Simulation summary

HfZrTi2S8 in C2/m, #12 by PET-OMAD-S (machine-learned potential) → formation energy -1.46 eV per atom
PdAg5Sn2 in Pmm2 by RPBE (remark: doubtful: it includes the strain energy of another functional's geometry) → formation energy -0.08 eV per atom